Relaxed structures from a DFT study of these cases:
- the Σ3 (112)[1-10] symmetric tilt grain boundary in CsCl-type IrAl; pulled along its normal at 0 K with the lateral lattice held, 40-site bicrystal 4.2 Å across at its narrowest with boundaries 12 Å apart
- a perfect crystal of CsCl-type IrAl; pulled normal to (112) at 0 K with the lateral lattice held and no shear, in its smallest cell

They can include metastable forms, forms that only their symmetry keeps from distorting, and reference structures, such as a clean host or a free molecule. Many lattices were held, and may come from another functional. Learned potentials proposed many of the starting structures, and made any amorphous part.

A periodic cell (20 Al and 20 Ir atoms), relaxed in r2SCAN with the lattice held, which leaves a tensile stress of 0.1 GPa along z:
40
Lattice="4.2344 0 0 0 5.1861 0 0 0 24.7894" pbc="T T T"
Ir 2.116 1.775 0.007
Al 2.114 4.373 0.007
Al 4.231 0.9 1.341
Ir 4.231 3.48 1.374
Ir 2.114 0.017 2.532
Al 2.114 2.601 2.503
Ir 4.231 1.736 3.785
Al 4.231 4.332 3.755
Al 2.114 0.866 4.976
Ir 2.114 3.462 4.986
Ir 4.231 0.001 6.205
Al 4.231 2.594 6.205
Ir 2.114 1.726 7.425
Al 2.114 4.322 7.435
Ir 4.231 3.452 8.625
Al 4.231 0.856 8.655
Al 2.114 2.587 9.907
Ir 2.114 5.171 9.878
Ir 4.231 1.707 11.035
Al 4.231 4.287 11.069
Al 2.114 0.815 12.402
Ir 2.112 3.413 12.402
Al 4.231 4.287 13.735
Ir 4.231 1.707 13.769
Al 2.114 2.586 14.897
Ir 2.114 5.171 14.927
Al 4.231 0.855 16.149
Ir 4.231 3.452 16.179
Ir 2.114 1.726 17.38
Al 2.114 4.321 17.37
Ir 4.231 0 18.599
Al 4.231 2.593 18.599
Al 2.114 0.865 19.829
Ir 2.114 3.461 19.819
Ir 4.231 1.735 21.019
Al 4.231 4.332 21.049
Ir 2.114 0.016 22.272
Al 2.114 2.601 22.301
Ir 4.231 3.48 23.43
Al 4.231 0.9 23.463

A periodic cell (20 Al and 20 Ir atoms), relaxed in r2SCAN with the lattice held, which leaves a tensile stress of 11.1 GPa along z:
40
Lattice="4.2344 0 0 0 5.1861 0 0 0 25.5331" pbc="T T T"
Ir 2.113 1.795 0.008
Al 2.114 4.393 0.008
Al 4.232 0.921 1.384
Ir 4.232 3.498 1.418
Ir 2.115 0.029 2.617
Al 2.114 2.613 2.58
Ir 4.232 1.739 3.901
Al 4.232 4.334 3.865
Al 2.115 0.866 5.125
Ir 2.115 3.462 5.138
Al 4.232 2.592 6.391
Ir 4.232 5.185 6.391
Ir 2.115 1.721 7.644
Al 2.114 4.317 7.657
Al 4.232 0.849 8.917
Ir 4.232 3.445 8.881
Al 2.114 2.571 10.202
Ir 2.115 5.154 10.165
Ir 4.232 1.686 11.364
Al 4.231 4.263 11.399
Al 2.115 0.79 12.774
Ir 2.112 3.388 12.775
Ir 4.231 1.685 14.185
Al 4.231 4.262 14.15
Al 2.114 2.57 15.346
Ir 2.114 5.154 15.383
Al 4.232 0.849 16.632
Ir 4.232 3.444 16.668
Ir 2.115 1.721 17.904
Al 2.114 4.317 17.892
Al 4.232 2.591 19.158
Ir 4.232 5.184 19.158
Al 2.114 0.866 20.423
Ir 2.115 3.462 20.411
Ir 4.232 1.738 21.647
Al 4.232 4.334 21.683
Ir 2.114 0.029 22.932
Al 2.114 2.612 22.969
Ir 4.231 3.497 24.131
Al 4.231 0.92 24.165

A periodic cell (20 Al and 20 Ir atoms), relaxed in r2SCAN with the lattice held, which leaves a tensile stress of 19.2 GPa along z:
40
Lattice="4.2344 0 0 0 5.1861 0 0 0 26.2767" pbc="T T T"
Ir 2.115 1.84 0.005
Al 2.117 4.432 0.005
Al 0 0.957 1.424
Ir 0 3.534 1.463
Ir 2.117 0.058 2.698
Al 2.117 2.64 2.657
Ir 0 1.755 4.014
Al 0 4.349 3.974
Al 2.117 0.877 5.273
Ir 2.117 3.473 5.288
Ir 0 0.004 6.574
Al 0 2.597 6.574
Ir 2.117 1.721 7.861
Al 2.117 4.318 7.877
Ir 0 3.439 9.135
Al 0 0.845 9.175
Al 2.117 2.554 10.493
Ir 2.117 5.136 10.451
Ir 0 1.66 11.687
Al 0 4.237 11.725
Al 2.118 0.763 13.144
Ir 2.116 3.355 13.144
Ir 0 1.66 14.601
Al 0 4.237 14.562
Al 2.117 2.554 15.795
Ir 2.117 5.136 15.837
Al 0 0.845 17.113
Ir 0 3.439 17.153
Ir 2.117 1.721 18.426
Al 2.117 4.318 18.411
Ir 0 0.004 19.713
Al 0 2.597 19.713
Al 2.117 0.877 21.015
Ir 2.117 3.473 21
Ir 0 1.755 22.273
Al 0 4.349 22.314
Ir 2.117 0.058 23.59
Al 2.117 2.641 23.631
Ir 0 3.535 24.825
Al 4.234 0.958 24.863

A periodic cell (20 Al and 20 Ir atoms), relaxed in r2SCAN with the lattice held, which leaves a tensile stress of 25.2 GPa along z:
40
Lattice="4.2344 0 0 0 5.1861 0 0 0 27.0204" pbc="T T T"
Ir 2.118 1.882 0.005
Al 2.118 4.466 0.003
Al 0.001 0.992 1.466
Ir 0.001 3.57 1.505
Al 2.118 2.669 2.737
Ir 2.118 0.087 2.777
Ir 0.001 1.774 4.124
Al 0.001 4.367 4.082
Al 2.118 0.888 5.417
Ir 2.118 3.485 5.435
Ir 0.001 0.008 6.758
Al 0.001 2.601 6.757
Ir 2.118 1.718 8.079
Al 2.118 4.314 8.098
Al 0.001 0.834 9.432
Ir 0.001 3.427 9.391
Ir 2.119 5.112 10.739
Al 2.119 2.53 10.778
Ir 0.002 1.629 12.01
Al 0.001 4.207 12.049
Al 2.118 0.729 13.513
Ir 2.119 3.313 13.514
Ir 0.001 1.626 15.015
Al 0.001 4.203 14.976
Al 2.118 2.526 16.249
Ir 2.118 5.108 16.286
Al 0.001 0.829 17.592
Ir 0.001 3.421 17.634
Ir 2.119 1.711 18.945
Al 2.119 4.308 18.929
Ir 0.001 0.001 20.267
Al 0.001 2.594 20.268
Al 2.119 0.881 21.607
Ir 2.119 3.478 21.589
Ir 0.001 1.769 22.901
Al 0.001 4.361 22.943
Ir 2.119 0.083 24.249
Al 2.118 2.665 24.288
Ir 0.001 3.566 25.52
Al 0.001 0.989 25.56

A periodic cell (20 Al and 20 Ir atoms), relaxed in r2SCAN with the lattice held, which leaves a tensile stress of 29.4 GPa along z:
40
Lattice="4.2344 0 0 0 5.1861 0 0 0 27.7641" pbc="T T T"
Ir 2.122 1.917 0.012
Al 2.122 4.495 0.001
Al 0.005 1.024 1.511
Ir 0.005 3.604 1.555
Al 2.122 2.699 2.825
Ir 2.122 0.118 2.859
Ir 0.004 1.796 4.236
Al 0.004 4.387 4.195
Al 2.121 0.9 5.567
Ir 2.121 3.497 5.582
Ir 0.004 0.01 6.94
Al 0.004 2.603 6.942
Ir 2.121 1.71 8.296
Al 2.121 4.307 8.318
Ir 0.004 3.407 9.647
Al 0.004 0.816 9.69
Ir 2.12 5.082 11.026
Al 2.121 2.501 11.059
Ir 0.003 1.595 12.33
Al 0.004 4.173 12.375
Al 2.122 0.697 13.882
Ir 2.121 3.275 13.896
Ir 0.005 1.587 15.438
Al 0.005 4.167 15.393
Al 2.122 2.492 16.706
Ir 2.122 5.074 16.743
Al 0.005 0.805 18.077
Ir 0.005 3.396 18.119
Al 2.122 4.293 19.45
Ir 2.122 1.695 19.465
Al 0.005 2.589 20.824
Ir 0.005 5.183 20.825
Al 2.122 0.886 22.2
Ir 2.122 3.483 22.18
Ir 0.005 1.786 23.531
Al 0.005 4.376 23.572
Ir 2.122 0.11 24.91
Al 2.122 2.692 24.943
Ir 0.005 3.597 26.215
Al 0.005 1.019 26.256

A periodic cell (20 Al and 20 Ir atoms), relaxed in r2SCAN with the lattice held, which leaves a tensile stress of 30.9 GPa along z:
40
Lattice="4.2344 0 0 0 5.1861 0 0 0 28.136" pbc="T T T"
Al 2.126 4.503 0.008
Al 0.007 1.033 1.529
Ir 0.007 3.611 1.594
Ir 2.124 0.123 2.907
Al 2.124 2.704 2.883
Ir 0.007 1.792 4.302
Al 0.007 4.384 4.256
Al 2.124 0.889 5.648
Ir 2.123 3.487 5.668
Al 0.006 2.589 7.04
Ir 0.006 5.183 7.043
Ir 2.122 1.693 8.419
Al 2.123 4.29 8.433
Al 0.006 0.799 9.824
Ir 0.005 3.39 9.782
Al 2.123 2.482 11.2
Ir 2.123 5.063 11.175
Ir 0.005 1.578 12.49
Al 0.005 4.156 12.544
Al 2.121 0.689 14.07
Ir 2.121 3.264 14.082
Al 0.005 4.16 15.607
Ir 0.004 1.58 15.66
Al 2.122 2.488 16.943
Ir 2.122 5.069 16.977
Al 0.005 0.806 18.324
Ir 0.005 3.397 18.367
Ir 2.123 1.702 19.73
Al 2.123 4.3 19.712
Ir 0.006 0.007 21.102
Al 0.006 2.6 21.104
Al 2.124 0.899 22.496
Ir 2.124 3.498 22.475
Ir 0.007 1.801 23.836
Al 0.007 4.391 23.884
Ir 2.125 0.129 25.226
Al 2.125 2.709 25.265
Ir 0.008 3.618 26.54
Al 0.008 1.036 26.601
Ir 2.125 1.928 28.116

A periodic cell (20 Al and 20 Ir atoms), relaxed in PBEsol with the lattice held, which leaves a tensile stress of 0.1 GPa along z:
40
Lattice="4.2298 0 0 0 5.1804 0 0 0 24.7621" pbc="T T T"
Ir 2.115 1.774 -0.001
Al 2.116 4.365 -0.001
Al 0.001 0.896 1.329
Ir 0.001 3.471 1.363
Ir 2.116 0.012 2.519
Al 2.116 2.594 2.492
Al 0.001 4.324 3.742
Ir 0.001 1.73 3.772
Al 2.116 0.86 4.961
Ir 2.116 3.453 4.971
Al 0.001 2.587 6.19
Ir 0.001 5.177 6.19
Ir 2.116 1.72 7.408
Al 2.116 4.314 7.418
Al 0.001 0.85 8.637
Ir 0.001 3.444 8.607
Al 2.116 2.58 9.887
Ir 2.116 5.162 9.86
Ir 0.001 1.702 11.017
Al 0.001 4.277 11.05
Al 2.116 0.809 12.38
Ir 2.117 3.4 12.38
Ir 0.001 1.702 13.744
Al 0.001 4.277 13.71
Al 2.116 2.58 14.873
Ir 2.116 5.162 14.9
Al 0.001 0.85 16.123
Ir 0.001 3.444 16.153
Al 2.116 4.314 17.342
Ir 2.116 1.721 17.352
Al 0.001 2.587 18.571
Ir 0.001 5.177 18.571
Al 2.116 0.861 19.799
Ir 2.116 3.454 19.789
Ir 0.001 1.73 20.988
Al 0.001 4.324 21.018
Ir 2.116 0.012 22.241
Al 2.116 2.594 22.268
Al 0.001 0.897 23.432
Ir 0.001 3.472 23.398

A periodic cell (20 Al and 20 Ir atoms), relaxed in PBEsol with the lattice held, which leaves a tensile stress of 10.8 GPa along z:
40
Lattice="4.2298 0 0 0 5.1804 0 0 0 25.505" pbc="T T T"
Ir 2.106 1.807 0.001
Al 2.108 4.398 0
Al 4.222 0.927 1.372
Ir 4.223 3.5 1.406
Ir 2.108 0.034 2.603
Al 2.108 2.615 2.57
Ir 4.223 1.741 3.889
Al 4.223 4.333 3.853
Al 2.108 0.867 5.111
Ir 2.108 3.46 5.124
Al 4.223 2.589 6.377
Ir 4.223 5.18 6.377
Ir 2.108 1.719 7.629
Al 2.107 4.312 7.642
Al 4.222 0.845 8.9
Ir 4.222 3.438 8.865
Ir 2.107 5.144 10.15
Al 2.108 2.563 10.183
Ir 4.222 1.678 11.347
Al 4.223 4.251 11.381
Al 2.107 0.78 12.753
Ir 2.109 3.37 12.754
Al 4.223 4.25 14.125
Ir 4.222 1.677 14.158
Al 2.108 2.562 15.323
Ir 2.108 5.143 15.356
Al 4.223 0.844 16.606
Ir 4.222 3.436 16.641
Ir 2.108 1.717 17.877
Al 2.108 4.311 17.864
Al 4.222 2.588 19.129
Ir 4.222 5.178 19.129
Al 2.108 0.865 20.394
Ir 2.108 3.459 20.381
Ir 4.223 1.739 21.617
Al 4.223 4.332 21.652
Ir 2.108 0.033 22.902
Al 2.108 2.614 22.936
Al 4.222 0.926 24.133
Ir 4.222 3.499 24.1

A periodic cell (20 Al and 20 Ir atoms), relaxed in PBEsol with the lattice held, which leaves a tensile stress of 18.6 GPa along z:
40
Lattice="4.2298 0 0 0 5.1804 0 0 0 26.2478" pbc="T T T"
Ir 2.106 1.863 0.002
Al 2.106 4.446 0.002
Al 4.221 0.97 1.416
Ir 4.221 3.543 1.449
Ir 2.106 0.066 2.685
Al 2.106 2.647 2.651
Ir 4.221 1.757 4.002
Al 4.221 4.348 3.965
Al 2.106 0.873 5.261
Ir 2.106 3.466 5.276
Al 4.221 2.586 6.564
Ir 4.221 5.176 6.564
Ir 2.107 1.705 7.85
Al 2.107 4.299 7.865
Ir 4.222 3.414 9.125
Al 4.222 0.823 9.162
Ir 2.107 5.105 10.442
Al 2.107 2.524 10.477
Ir 4.221 1.628 11.678
Al 4.221 4.201 11.712
Al 2.107 0.724 13.125
Ir 2.105 3.307 13.126
Al 4.222 4.2 14.54
Ir 4.222 1.627 14.573
Al 2.107 2.523 15.774
Ir 2.108 5.104 15.809
Al 4.222 0.822 17.09
Ir 4.222 3.413 17.126
Ir 2.107 1.704 18.4
Al 2.107 4.297 18.386
Al 4.222 2.584 19.688
Ir 4.222 5.174 19.688
Al 2.107 0.871 20.99
Ir 2.107 3.465 20.975
Ir 4.222 1.756 22.249
Al 4.222 4.347 22.286
Ir 2.107 0.065 23.566
Al 2.107 2.646 23.601
Al 4.221 0.969 24.835
Ir 4.222 3.542 24.802

A periodic cell (20 Al and 20 Ir atoms), relaxed in PBEsol with the lattice held, which leaves a tensile stress of 24.3 GPa along z:
40
Lattice="4.2298 0 0 0 5.1804 0 0 0 26.9907" pbc="T T T"
Ir 2.107 1.928 0.002
Al 2.105 4.503 -0.002
Al 4.221 1.023 1.458
Ir 4.221 3.598 1.482
Al 2.106 2.692 2.729
Ir 2.106 0.111 2.757
Ir 4.221 1.788 4.106
Al 4.221 4.378 4.073
Al 2.106 0.887 5.408
Ir 2.106 3.481 5.42
Al 4.221 2.583 6.746
Ir 4.221 5.173 6.747
Ir 2.106 1.686 8.072
Al 2.106 4.28 8.086
Al 4.221 0.788 9.419
Ir 4.221 3.377 9.388
Ir 2.107 5.054 10.737
Al 2.106 2.473 10.764
Ir 4.221 1.567 12.011
Al 4.221 4.141 12.035
Al 2.106 0.66 13.493
Ir 2.106 3.235 13.496
Ir 4.221 1.565 14.977
Al 4.221 4.14 14.953
Al 2.106 2.47 16.224
Ir 2.106 5.052 16.252
Al 4.221 0.785 17.569
Ir 4.22 3.374 17.601
Ir 2.106 1.681 18.915
Al 2.106 4.275 18.902
Al 4.22 2.579 20.241
Ir 4.221 5.169 20.241
Al 2.105 0.883 21.581
Ir 2.105 3.476 21.566
Ir 4.22 1.785 22.883
Al 4.22 4.374 22.914
Ir 2.105 0.109 24.232
Al 2.105 2.69 24.259
Al 4.22 1.021 25.53
Ir 4.22 3.595 25.506

A periodic cell (20 Al and 20 Ir atoms), relaxed in PBEsol with the lattice held, which leaves a tensile stress of 28.4 GPa along z:
40
Lattice="4.2298 0 0 0 5.1804 0 0 0 27.7336" pbc="T T T"
Al 2.109 4.558 -0.002
Al 4.223 1.075 1.503
Ir 4.224 3.65 1.515
Ir 2.108 0.156 2.829
Al 2.109 2.738 2.812
Ir 4.223 1.82 4.206
Al 4.224 4.408 4.185
Al 2.109 0.9 5.553
Ir 2.109 3.492 5.566
Al 4.224 2.576 6.931
Ir 4.224 5.166 6.93
Ir 2.109 1.659 8.298
Al 2.109 4.253 8.305
Al 4.224 0.747 9.675
Ir 4.224 3.334 9.653
Al 2.109 2.42 11.049
Ir 2.109 5.002 11.028
Ir 4.224 1.509 12.342
Al 4.224 4.086 12.356
Al 2.109 0.607 13.865
Ir 2.11 3.178 13.851
Ir 4.223 1.515 15.38
Al 4.223 4.09 15.367
Al 2.109 2.426 16.681
Ir 2.108 5.008 16.692
Al 4.223 0.756 18.051
Ir 4.223 3.344 18.072
Ir 2.108 1.672 19.432
Al 2.108 4.265 19.421
Al 4.223 2.589 20.797
Ir 4.224 5.179 20.798
Al 2.108 0.912 22.173
Ir 2.109 3.505 22.167
Ir 4.223 1.83 23.522
Al 4.223 4.418 23.543
Ir 2.108 0.163 24.899
Al 2.109 2.745 24.914
Al 4.223 1.079 26.226
Ir 4.223 3.654 26.212
Ir 2.107 1.986 27.729

A periodic cell (20 Al and 20 Ir atoms), relaxed in PBEsol with the lattice held, which leaves a tensile stress of 30.0 GPa along z:
40
Lattice="4.2298 0 0 0 5.1804 0 0 0 28.105" pbc="T T T"
Ir 2.11 2.014 0.023
Al 2.109 4.583 -0.001
Al 4.223 1.106 1.534
Ir 4.223 3.684 1.545
Ir 2.108 0.189 2.873
Al 2.108 2.771 2.861
Al 4.224 4.438 4.247
Ir 4.223 1.851 4.265
Al 2.108 0.924 5.634
Ir 2.109 3.518 5.638
Ir 4.223 0.002 7.028
Al 4.224 2.593 7.029
Ir 2.108 1.667 8.416
Al 2.109 4.26 8.422
Al 4.223 0.744 9.809
Ir 4.223 3.331 9.794
Al 2.108 2.408 11.194
Ir 2.109 4.991 11.185
Ir 4.224 1.494 12.516
Al 4.223 4.07 12.526
Al 2.109 0.588 14.055
Ir 2.108 3.158 14.058
Ir 4.224 1.489 15.591
Al 4.223 4.065 15.582
Al 2.109 2.399 16.913
Ir 2.109 4.983 16.922
Al 4.224 0.731 18.299
Ir 4.224 3.318 18.311
Ir 2.109 1.651 19.686
Al 2.109 4.244 19.686
Al 4.225 2.576 21.081
Ir 4.224 5.167 21.078
Al 2.109 0.91 22.475
Ir 2.109 3.503 22.467
Ir 4.224 1.839 23.849
Al 4.225 4.427 23.864
Ir 2.11 0.181 25.245
Al 2.109 2.764 25.245
Al 4.225 1.103 26.584
Ir 4.224 3.677 26.573

A periodic cell (20 Al and 20 Ir atoms), relaxed in RPBE with the lattice held, which leaves a tensile stress of 0.0 GPa along z:
40
Lattice="4.2865 0 0 0 5.2499 0 0 0 25.0942" pbc="T T T"
Ir 2.14 1.787 0.002
Al 2.14 4.417 0.002
Al 4.284 0.91 1.352
Ir 4.284 3.52 1.389
Al 2.14 2.628 2.527
Ir 2.14 0.013 2.558
Ir 4.284 1.751 3.829
Al 4.284 4.381 3.796
Al 2.141 0.87 5.031
Ir 2.14 3.498 5.042
Al 4.284 2.62 6.276
Ir 4.284 5.245 6.276
Ir 2.14 1.741 7.51
Al 2.141 4.369 7.521
Ir 4.284 3.488 8.723
Al 4.284 0.859 8.756
Al 2.14 2.612 10.025
Ir 2.141 5.227 9.994
Ir 4.284 1.719 11.163
Al 4.283 4.329 11.2
Al 2.14 0.822 12.549
Ir 2.137 3.452 12.549
Ir 4.283 1.719 13.936
Al 4.283 4.33 13.899
Al 2.14 2.612 15.074
Ir 2.14 5.227 15.105
Al 4.284 0.859 16.343
Ir 4.284 3.488 16.376
Ir 2.14 1.741 17.589
Al 2.14 4.369 17.578
Al 4.284 2.62 18.823
Ir 4.284 5.245 18.823
Al 2.14 0.871 20.068
Ir 2.14 3.499 20.057
Ir 4.284 1.752 21.27
Al 4.284 4.381 21.303
Ir 2.14 0.013 22.541
Al 2.14 2.628 22.572
Al 4.283 0.91 23.747
Ir 4.283 3.521 23.71

A periodic cell (20 Al and 20 Ir atoms), relaxed in RPBE with the lattice held, which leaves a tensile stress of 9.5 GPa along z:
40
Lattice="4.2865 0 0 0 5.2499 0 0 0 25.8471" pbc="T T T"
Ir 2.135 1.82 0.003
Al 2.138 4.449 0.003
Al 4.281 0.942 1.394
Ir 4.281 3.551 1.434
Ir 2.138 0.037 2.643
Al 2.138 2.65 2.605
Ir 4.281 1.763 3.947
Al 4.281 4.391 3.907
Al 2.138 0.877 5.182
Ir 2.138 3.506 5.196
Al 4.281 2.622 6.464
Ir 4.281 5.247 6.464
Ir 2.138 1.739 7.732
Al 2.138 4.367 7.746
Al 4.281 0.854 9.021
Ir 4.282 3.482 8.982
Al 2.138 2.595 10.323
Ir 2.138 5.208 10.285
Ir 4.282 1.694 11.494
Al 4.281 4.302 11.534
Al 2.138 0.794 12.925
Ir 2.137 3.423 12.926
Al 4.281 4.302 14.318
Ir 4.281 1.693 14.358
Al 2.138 2.594 15.529
Ir 2.138 5.207 15.567
Al 4.282 0.853 16.831
Ir 4.282 3.481 16.87
Ir 2.138 1.738 18.12
Al 2.138 4.366 18.106
Al 4.281 2.621 19.388
Ir 4.281 5.246 19.388
Al 2.138 0.876 20.67
Ir 2.138 3.505 20.656
Ir 4.281 1.762 21.905
Al 4.281 4.389 21.944
Ir 2.138 0.035 23.209
Al 2.138 2.649 23.247
Ir 4.281 3.549 24.417
Al 4.281 0.941 24.458

A periodic cell (20 Al and 20 Ir atoms), relaxed in RPBE with the lattice held, which leaves a tensile stress of 16.4 GPa along z:
40
Lattice="4.2865 0 0 0 5.2499 0 0 0 26.5999" pbc="T T T"
Ir 2.142 1.87 -0.002
Al 2.142 4.492 -0.001
Al 4.285 0.98 1.433
Ir 4.286 3.589 1.476
Ir 2.143 0.066 2.723
Al 2.142 2.678 2.683
Al 4.286 4.403 4.016
Ir 4.286 1.777 4.058
Al 2.142 0.883 5.33
Ir 2.142 3.511 5.346
Al 4.286 2.62 6.649
Ir 4.286 5.245 6.649
Ir 2.142 1.727 7.952
Al 2.142 4.356 7.968
Ir 4.285 3.462 9.24
Al 4.285 0.836 9.282
Al 2.142 2.561 10.614
Ir 2.142 5.173 10.576
Ir 4.285 1.65 11.822
Al 4.285 4.259 11.864
Al 2.142 0.748 13.299
Ir 2.141 3.37 13.298
Al 4.285 4.26 14.733
Ir 4.285 1.651 14.776
Al 2.142 2.562 15.983
Ir 2.142 5.175 16.023
Al 4.285 0.837 17.316
Ir 4.285 3.463 17.358
Ir 2.142 1.729 18.646
Al 2.142 4.357 18.63
Al 4.285 2.621 19.949
Ir 4.285 5.246 19.949
Al 2.142 0.883 21.268
Ir 2.142 3.513 21.252
Ir 4.285 1.778 22.539
Al 4.285 4.404 22.581
Ir 2.142 0.066 23.875
Al 2.142 2.679 23.915
Ir 4.285 3.59 25.122
Al 4.285 0.98 25.164
